DFT results

CaSbNO2 [Ima2] by DFT (PBEsol) -> formation enthalpy -1.39 eV atom⁻¹
Ca2In2I3Cl3 [Cm] by r2SCAN meta-GGA -> formation enthalpy -1.74 eV atom⁻¹